Calculations on AlScN₂ (P4/mmm, No. 123) (biaxial ε∥ = +2%, (110) plane) with PET-OMat-S (machine-learned potential) yield an energy relative to the unstrained structure of 9.987 meV/atom and an average in-plane stress (σxx + σyy)/2 (tensile > 0) of 7.545 GPa.
With PET-OMat-S (machine-learned potential), we obtain for Co₇Mn (P4/mmm, No. 123) (biaxial ε∥ = -2.4%, (001) plane) an energy relative to the unstrained structure of 8.810 meV/atom and an average in-plane stress (σxx + σyy)/2 (tensile > 0) of -5.361 GPa.
Calculations on CaGa4O7 (C2/c) (+2% biaxial strain in the (001) plane) with GFN1-xTB (tight binding) yield an energy relative to the unstrained structure of 4.616 meV/atom and an average in-plane stress (σxx + σyy)/2 (tensile > 0) of 2.688 GPa.
Calculations on kappa-Al₂O₃ (biaxial ε∥ = -2.4%, (010) plane) with DFT (PBE) yield an energy relative to the unstrained structure of 12.96 meV/atom and an average in-plane stress (σxx + σyy)/2 (tensile > 0) of -9.223 GPa.
Calculations on Si₂GeSn (R3m, No. 160) (uniaxial strain ∥ [1-100]: +1.6%) with GFN1-xTB (tight binding) yield an energy relative to the unstrained structure of 1.555 meV/atom and a longitudinal stress in uniaxial tension (+) or compression (−) of 1.231 GPa.
With MACE-MPA-0 (machine-learned potential), we obtain for Cu₇Mo₆ (R-3m, No. 166) (biaxial ε∥ = +1%, (0001) plane) an energy relative to the unstrained structure of 3.364 meV/atom and an average in-plane stress (σxx + σyy)/2 (tensile > 0) of 3.933 GPa.
Calculations on Si₂VMo₂N₅ (R3m, No. 160) (uniaxial strain ∥ [0001]: +1.5%) with PET-OMAD-S (machine-learned potential) yield an energy relative to the unstrained structure of 2.720 meV/atom and a longitudinal stress in uniaxial tension (+) or compression (−) of 6.918 GPa.
With DFT-LDA, we obtain for GaCsS₂-mC16 (biaxial ε∥ = -1.2%, (001) plane) (remark: doubtful: it includes the strain energy of another functional's geometry) an energy relative to the unstrained structure of -6.214 meV/atom.
With DFT (PBEsol), we obtain for α-PbCsBr₃ (uniaxial strain ∥ [110]: +1%) an energy relative to the unstrained structure of 0.159 meV/atom and a longitudinal stress in uniaxial tension (+) or compression (−) of 0.137 GPa.
With PET-OMat-S (machine-learned potential), we obtain for Pt₂GeSi (P2₁/m, No. 11) ((010) plane strained biaxially by +1.5%, remaining dimensions unchanged) an energy relative to the unstrained structure of 6.851 meV/atom and an average in-plane stress (σxx + σyy)/2 (tensile > 0) of 4.324 GPa.
With DFT-LDA, we obtain for Cd₃MgO₄ (P3m1, No. 156) (uniaxial strain ∥ [0001]: -0.5%) an energy relative to the unstrained structure of 0.086 meV/atom and a longitudinal stress in uniaxial tension (+) or compression (−) of -0.358 GPa.
With DFT (PBEsol), we obtain for FeLaO₃ (Pnma, No. 62) (biaxial ε∥ = +2.25%, (010) plane) (remark: doubtful) an energy relative to the unstrained structure of 10.45 meV/atom.
Calculations on zinc-blende CdTe (F-43m) (-1.2% biaxial strain in the (001) plane) with PBE+D3(BJ) yield an energy relative to the unstrained structure of 1.232 meV/atom and an average in-plane stress (σxx + σyy)/2 (tensile > 0) of -0.471 GPa.
With DFT (PBE), we obtain for Al₂GaP₃ (Cm, No. 8) (uniaxial strain ∥ [001]: +1.5%) an energy relative to the unstrained structure of 2.235 meV/atom and a longitudinal stress in uniaxial tension (+) or compression (−) of 2.330 GPa.
Calculations on Mo₄W (Fmmm, No. 69) ([001]–[010] shear strain: +1.8%) with PET-OMAD-S (machine-learned potential) yield an energy relative to the unstrained structure of 1.877 meV/atom and a τ_shear of 2.176 GPa.
With SevenNet-l3i5 (machine-learned potential), we obtain for Li₂NaF₃ (I4/mmm, No. 139) (uniaxial strain ∥ [001]: -1%) an energy relative to the unstrained structure of 0.280 meV/atom and a longitudinal stress in uniaxial tension (+) or compression (−) of -0.886 GPa.
With DFT-LDA, we obtain for In3AlO6 (R3) (-1% biaxial strain in the (10-10) plane) an energy relative to the unstrained structure of 2.309 meV/atom and an average in-plane stress (σxx + σyy)/2 (tensile > 0) of -2.991 GPa.
Calculations on orthorhombic TaLaO₄ ([100]–[010] shear strain: +1.5%) with PET-OMAD-S+D3(BJ) (machine-learned potential) yield an energy relative to the unstrained structure of 0.490 meV/atom and a τ_shear of 0.750 GPa.
With DFT (PBE), we obtain for AlScO₃ (C2/m, No. 12) ((001) plane strained biaxially by +1.6%, remaining dimensions unchanged) an energy relative to the unstrained structure of 6.640 meV/atom and an average in-plane stress (σxx + σyy)/2 (tensile > 0) of 5.596 GPa.
Calculations on zinc-blende GaAs (F-43m) (-2% biaxial strain in the (001) plane) with rev-vdW-DF2 yield an energy relative to the unstrained structure of 6.631 meV/atom and an average in-plane stress (σxx + σyy)/2 (tensile > 0) of -2.323 GPa.
With DFT (PBEsol), we obtain for CdRbSb (P4/nmm, No. 129) (biaxial ε∥ = -1.2%, (001) plane) an energy relative to the unstrained structure of 1.763 meV/atom and an average in-plane stress (σxx + σyy)/2 (tensile > 0) of -0.626 GPa.
Calculations on Cu₃Li (I4/mmm, No. 139) (biaxial ε∥ = -0.5%, (110) plane) with PET-MAD-S 1.6 (machine-learned potential) yield an energy relative to the unstrained structure of 0.350 meV/atom and an average in-plane stress (σxx + σyy)/2 (tensile > 0) of -0.955 GPa.
With r2SCAN meta-GGA, we obtain for BaTeF6 (Fdd2) (+1% uniaxial strain along [010]) an energy relative to the unstrained structure of 0.139 meV/atom and a longitudinal stress in uniaxial tension (+) or compression (−) of 0.678 GPa.
With DFT (PBE), we obtain for kesterite-type SnZnCu₂Se₄ (biaxial ε∥ = -1%, (001) plane) an energy relative to the unstrained structure of 1.026 meV/atom and an average in-plane stress (σxx + σyy)/2 (tensile > 0) of -0.665 GPa.